First-principles data

According to DFT (r2SCAN), a dilute Cu impurity in VTi₇N₈ [No. 225] (remark: it replaces Ti; with a chemical potential of -2.86 eV for the replaced atom) has a dissolution energy from the elemental solute of 1.51 eV.